Computed values

Compound, Space group, System, Method, Remark, Result, measured
Sc3ZrP4, "Cmmm, orthorhombic", slab: large, r2SCAN meta-GGA, -, adsorption energy of O by r2SCAN 0.24 eV, -
(0001)-oriented Hf2Cd2N surface, "P-3m1, trigonal", -, DFT-LDA, -, surface energy 1.10 J/m2, -
spinel Na2WO4, -, -, G0W0@r2SCAN, -, "calculated excess of the least direct gap over the band gap by G0W0, before the exciton 0.00 eV", -
CdAs2O6, P-31m, "gap: G0W0, wavelength: 589, thickness: 500", G0W0@r2SCAN, -, calculated band gap by G0W0 to which the spectrum is moved 4.92 eV, -
CuAl2O3(OH), "P2_1/m, monoclinic", -, r2SCAN+D4, -, energy above competing phases 17 meV/atom, -
YThAsTe2, "P2_1/m, monoclinic", -, r2SCAN+rVV10, -, shear modulus 19 GPa; Young's modulus 47 GPa, -
PbZn15Sn16O48, "R3, rhombohedral", -, r2SCANh, -, calculated band gap with spin-orbit coupling 1.64 eV; density 7.08 g/cm³; energy above competing phases 55 meV/atom, -
NaAg2MgZnGa3S8, "P2, monoclinic", -, r2SCAN meta-GGA, -, shear modulus 20 GPa; Young's modulus 54 GPa, -
9R-SiC, R3m, -, r2SCAN meta-GGA, -, density 3.22 g/cm³; energy above competing phases -298 meV/atom; cohesive energy 6.44 eV/atom, "SiC (hexagonal, P63mc): density = 3.17 g/cm³ (single crystal, specific gravity); SiC (phase not stated): cohesive energy = 1227.7 kJ/mol"
(0001)-oriented Mg3InTi12N12S6 surface, "P-31m, trigonal", slab: large, RPBE, -, adsorption energy of H by RPBE 0.87 eV; adsorption energy of OH by RPBE 0.10 eV; adsorption energy of H less that of OH by RPBE 0.77 eV, -
BaThP2, "R-3m, rhombohedral", -, HSE06 hybrid DFT, -, formation energy -1.54 eV/atom, -
Ti2InBi, "P4/nmm, tetragonal", -, r2SCAN meta-GGA, -, shear modulus 14 GPa; Young's modulus 37 GPa, -
NiPt2Si3, "P2_12_12_1, orthorhombic", -, r2SCAN meta-GGA, -, density 10.45 g/cm³; energy above competing phases 13 meV/atom; cohesive energy 5.61 eV/atom; states at Fermi level 0.25 per eV per atom, -
TlVO3, "Pma2, orthorhombic", -, r2SCAN meta-GGA, -, magnetic moment 0.00 μB/atom, -
ThHfN2Te, I-4m2, -, HSE06 hybrid DFT, -, calculated band gap 1.96 eV, -
Na2Li9MgV11SiO36, P1, -, r2SCAN meta-GGA, -, density 2.97 g/cm³; energy above competing phases 23 meV/atom; cohesive energy 5.48 eV/atom, -
Bi3Al5O12, "Ia-3d, cubic", -, r2SCAN meta-GGA, -, bulk modulus 174 GPa, -
SrCdB8O14, "Pmn2_1, orthorhombic", -, r2SCAN meta-GGA, -, formation energy -2.60 eV/atom, -
Zr2Ge3, "Immm, orthorhombic", no spin, r2SCAN meta-GGA, -, formation energy -0.67 eV/atom, -
ScHfN2, R-3m, -, r2SCAN meta-GGA, -, density 9.10 g/cm³; cohesive energy 7.10 eV/atom; states at Fermi level 0.22 per eV per atom, -
(0 1 0)-oriented Y2MgGeO6 surface, "P2_1/c, monoclinic", against: GaAs, "band alignment (HSE06, as a correction to r2SCAN)", -, barrier for electrons from GaAs by HSE06 2.93 eV; barrier for holes from GaAs by HSE06 2.48 eV; limiting barrier from GaAs by HSE06 at the most stable face 2.48 eV, -
LiCa6Mg4ScS12, "C2, monoclinic", -, a fit to the RPA's screening (on r2SCAN's bands), -, inverse range of the screening 1.29 Å⁻¹, -
Hf26N35, "C2/m, monoclinic", -, r2SCAN meta-GGA, the magnetic order is undecided, magnetic moment 0.01 μB/atom, -
Hf2Cr2C3, "C2/m, monoclinic", -, r2SCAN meta-GGA, -, density 10.00 g/cm³; energy above competing phases 56 meV/atom; cohesive energy 6.64 eV/atom; states at Fermi level 0.35 per eV per atom, -